Calculated properties

AgCd (space group Fd$\bar{3}$m) / LDA (VWN) / density of electronic states g(E) within roughly 0.2 eV on either side of the Fermi level 0.251 states/eV per atom / mean Fermi speed 14.83 10⁵ m/s
WReS$_4$ (space group P$\bar{3}$m1) / vdW-DF-cx (remark: doubtful) / density of electronic states g(E) within roughly 0.4 eV on either side of the Fermi level 0.446 states/eV per atom
InScO3 (space group C2/m) / SevenNet-0 (machine-learned potential) / ΔH$_f$ -2.53 eV atom⁻¹
RuNi$_3$Ge$_3$Si (space group Pm), -1.2% (001) biaxial strain / PBEsol / density of electronic states g(E) within roughly 0.2 eV on either side of the Fermi level 0.255 states/eV per atom / energy difference ΔE with respect to the unstrained lattice 3.514 meV/atom / average in-plane stress (tensile positive) -3.456 GPa